a-SiO2 (4.1 OH/nm²), reaction Ru(chd)(CO)3 → Ru(chd)(CO)2* + CO (Ru(chd)(CO)3 = tricarbonyl(1,3-cyclohexadiene)ruthenium) at a full inhibitor layer of butylphosphonic acid (bound by BuPO3H2 + OH* → PC4H10O3* + H2O; 3.4 per nm²), A = 1.45 nm², P = 10 Pa; transition-state theory on rev-vdW-DF2//r2SCAN+rVV10 (remark: not checked against measurements; from a constrained structure, not a true saddle; one patch of a glass that a learned potential made; the final products' energy is unknown; the slab has a lower form; with estimated vibrations); log10 of the net rate per site in s⁻¹, ignoring competing reactions (150 °C) -45.1; log10 of the net rate per site in s⁻¹, ignoring competing reactions (250 °C) -36.6; log10 of the net rate per site in s⁻¹, ignoring competing reactions (350 °C) -30.7